First-principles data

At the rVV10 level, Zr₂SSeTe₂ (space group P3m1, No. 156) (under 0.5 GPa pressure) shows a V/N of 27.6 Å³/atom.